DFT results

With HSE06, we obtain for Y3MoO6 [R-3, no. 148] a calculated VBM–CBM gap of 3.02 eV.
Calculations on SrLaCo2N2 [P-4m2] with HSE06 (remark: doubtful: a missing or small moment may come from starting with too little spin, or none) yield a mean density of states in a window of roughly ±0.2 eV centred on EF of 0.311 states/eV per atom, a Voigt–Reuss–Hill shear modulus of 54.36 GPa, a Young's modulus (Voigt–Reuss–Hill average) of 142.7 GPa, an elastic tensor component C11 of 309.4 GPa, an elastic tensor component C12 of 44.67 GPa and an elastic tensor component C13 of 65.30 GPa.
Calculations on Pt2CdAl [P4/mmm, no. 123] with r2SCAN+D3(BJ)-ATM+SOC yield a cell volume per atom of 15.5 Å³/atom.
With PBEsol, we obtain for Nb8Mn [I4/mmm] a calculated VBM–CBM gap of 0.00 eV.
With HSE06, we obtain for CrB-type YGe [Cmcm, no. 63] a cell volume per atom of 22.6 Å³/atom.
With PBEsol, we obtain for Ti2AlN [R3m, no. 160] a cell volume per atom of 12.9 Å³/atom.
Calculations on ZnCdO2 [P4/mmm, no. 123] (uniaxial strain ε = +2.4% along [001]) with vdW-DF2 yield a mean density of states in a window of roughly ±0.2 eV centred on EF of 0.115 states/eV per atom, an elastic strain energy of 1.725 meV per atom and a uniaxial stress (tension positive) of 1.971 GPa.
Calculations on Fr2TlGaCl6 [Fm-3m, no. 225] (using the Fr2TlInCl6 cell parameters) with PET-MAD-S 1.6+D3(BJ) (machine-learned potential) yield a lowest q = 0 optical phonon frequency ν_opt (minus sign if imaginary) of 32.20 cm^-1.